DFT results

r²SCAN+U+rVV10 gives Mn3Si6O16 in P-1 an E_form of -2.77 eV atom⁻¹. r2SCAN gives LaSc3Si3 in P21/c an E_form of -0.80 eV atom⁻¹. r²SCAN+rVV10 predicts that PtInS4 in P-1 has an E_form of -0.39 eV atom⁻¹. r2SCAN predicts that In2C in P-3m1 has an E_form of 0.78 eV atom⁻¹. r2SCAN predicts that La2ZrO5 in P21/m has an E_form of -3.75 eV atom⁻¹. r2SCAN predicts that V6InSn in Pmma has an E_form of -0.08 eV atom⁻¹. r2SCAN predicts that BaTiO in P4/nmm has an E_form of -1.70 eV atom⁻¹. r2SCAN predicts that TaGaC in P3m1 has an E_form of -0.15 eV atom⁻¹. r2SCAN gives Ti2MnFeRuCu in P4/nmm an E_form of -0.32 eV atom⁻¹. r2SCAN gives Co5Ti7N6 in P4/mmm an E_form of -1.28 eV atom⁻¹. r²SCAN+U predicts that InGaV2O6 in C2/m has an E_form of -2.26 eV atom⁻¹. r2SCAN predicts that CuAlSn2 in P-1 has an E_form of -0.02 eV atom⁻¹.